First-principles data

According to r2SCAN+rVV10, rhombohedral carbon dioxide (space group #167) has a number of electrons in occupied 2p states per C atom of 1.7, an occupied C 2p band center relative to the valence band maximum of -4.25 eV, a number of electrons in occupied 2p states per O atom of 4.5 and an occupied O 2p band center relative to the valence band maximum of -2.77 eV.
At the r2SCAN level, rhombohedral C2TiW (space group #166) shows a real part of the dielectric function at 633 nm of -1.6 and an imaginary part of the dielectric constant at a wavelength of 633 nm of 11.